ωB97X-D3(BJ) run on TS of the protolysis SiH₃CH₃(g) + HCl(g) → SiH₃Cl(g) + CH₄(g), on the singlet potential energy surface finished: Si-C distance (breaking bond) = 2.12 Å, Si–C Mayer BO (bond being broken) = 0.60, H-Cl distance (breaking bond) = 1.76 Å, H–Cl Mayer BO (bond being broken) = 0.33, incipient Si–Cl bond distance = 2.59 Å, forming-bond Si-Cl Mayer BO = 0.47
B3LYP-D4/C-PCM run on intermediate in the aqueous cleavage of the Si-C bond of Si(CH3)3-CH3 (a cluster model of a low-k organosilicate) by HF, 3 further explicit waters, etchant at 1 mol/L, direct path with no adduct; at this point: with the bond whole finished: internuclear distance of the scissile Si–C bond to the leaving group = 2.499 Å
B3LYP-D4/C-PCM run on the second transition state in the aqueous cleavage of the Si-C bond of Si(OH)3-CH2SiH3 (a cluster model of SiC or SiCO) by OH⁻ with N(CH3)4⁺, 3 further explicit waters, etchant at 1 mol/L, its parts already together, associative path; at this point: Si-C breaks and H transfer finished: internuclear distance of the scissile Si–C bond to the leaving group = 2.836 Å, imaginary-mode frequency ν_i (magnitude) = 186 cm^-1
ωB97X-D3(BJ) run on gaseous SiMe(OSiH3)⁺, doublet, cation of: methyl(siloxo)silicon finished: Si(center)–C(ligand) distance = 1.859 Å, Si(center)–O(ligand) distance = 1.558 Å, C-Si-O angle (at the central atom) = 117 degrees
B3LYP-D4/C-PCM run on first transition state in the aqueous cleavage of the Si-C bond of Si(OH)3-CH2SiH3 (a cluster model of SiC or SiCO) by OH⁻, 4 further explicit waters, etchant at 1 mol/L, associative path; at this point: Si-O forms and H transfer finished: internuclear distance of the scissile Si–C bond to the leaving group = 1.862 Å, imaginary-mode frequency ν_i (magnitude) = 196 cm^-1, Si···O distance for the bond being formed = 2.327 Å, angle of the bond being formed to the leaving-group bond = 86 degrees
ωB97X-D3(BJ) run on transition state of the gas-phase reaction CoCp(CO)2 + Si(NH2)4 → Co(NH2)(CO)2 + Si(NH2)3(cyclo[CHCHCHCHCH]), triplet path; second reactant: a molecular model of an amino group; surface modeled: silicon nitride (remark: another of the model's groups binds in the highest saddle, which may lie too low) finished: incipient Si–C bond distance = 2.50 Å, forming-bond Si-C Mayer BO = 0.39
ωB97X-D3(BJ) run on pre-reactive complex in the gas-phase reaction of Al(CH₃)₃ with SiH(NH₂)₃ to give AlH(CH₃)₂ and Si(CH₃)(NH₂)₃, singlet; second reactant: a molecular model of a hydride on nitride; surface modeled: silicon nitride finished: Si-C internuclear distance for the bond formed in going from reactants to products = 3.50 Å, Mayer bond order of the new Si–C bond made by the reaction = 0.03
PBE0-D3(BJ) run on gaseous SiMe3(OAc) finished: r(Si-C) between the central atom and the ligand = 1.859 Å, minimum Si-O distance from the central atom to a ligand = 1.707 Å, maximum Si-O distance between the central atom and its ligands = 2.931 Å, IAO atomic charge at the Si centre = 1.38 e, Bader charge of the central Si atom = 2.95 e